Calculated properties

formula; theory; Pt-P bond length (central atom to ligand) [angstrom]; IAO atomic charge at the Pt centre [e]; QTAIM charge on the central Pt [e]
gaseous Pt(PF3)4; PBE0-D3(BJ); 2.226; 0.20; -0.49